With a mean-field microkinetic model on rev-vdW-DF2 (worse than guessing on published processes), we obtain for thermal ALD Mo2N from MoOCl4 + (CH3)2NNH2 (in that order) on Mo/N-terminated β-Mo2N(001) (doses: 10 Pa for 2 s then 100 Pa for 10 s, with 5 s purges) (remark: this model missed its lab check; the model lacks some of a nitride's states, so a lack of growth may be false; no growth of Mo2N, with solid MoCl2 favoured; that may be false, as this functional puts deposition too far uphill) a net Mo atom uptake per ALD cycle at 100 °C of 0.00 atoms/nm², a net N atom uptake per ALD cycle at 100 °C of 0.00 atoms/nm², a net Mo atom uptake per ALD cycle at 200 °C of 0.00 atoms/nm², a net N atom uptake per ALD cycle at 200 °C of 0.00 atoms/nm², a net Mo atom uptake per ALD cycle at 300 °C of 0.00 atoms/nm² and a net N atom uptake per ALD cycle at 300 °C of 0.00 atoms/nm². With a mean-field microkinetic model on r2SCAN+rVV10//rev-vdW-DF2 (worse than guessing on published processes), we obtain for Mo growth on Mo(111) by thermal ALD, half-cycle A: MoO2Cl2, half-cycle B: B2H6 (doses: 10 Pa for 2 s then 100 Pa for 10 s, with 5 s purges) (remark: this model missed its lab check; a real surface may go on oxidising; saturation is unsure, as dense layers rebuild the surface; no growth of Mo, with solid B2O3 favoured; that may be false, as this functional puts deposition too far uphill) a net Mo atom uptake per ALD cycle at 100 °C of 0.00 atoms/nm².